{"compound": "ZrPt2S2Se4", "space_group": "Cm", "system": "sheet, 2 layers", "method": "sX-LDA", "remark": "doubtful", "electron affinity [eV]": 5.13}